Calculated properties

Compound  Symmetry  System  Method  Remark  Ionisation potential from a semi-local functional [eV]  Electron affinity χ from a semilocal functional [eV]
cubic BaZrO3  Pm-3m, cubic  (100) surface plane  r2SCAN+rVV10  from the mean of two faces 1.6 eV apart  4.86  1.12
K2PbBe2F8  R-3m  (11-20) surface, against: GaAs  r2SCAN+rVV10  the crystal distorts in a learned potential  8.41  2.32